## Al7InN5AsP2 [Pm, No. 6]
AM05 results
ΔE_mix vs. Pm InAl7N5P3 and Pm InAl7N5As3: -4.635 meV atom⁻¹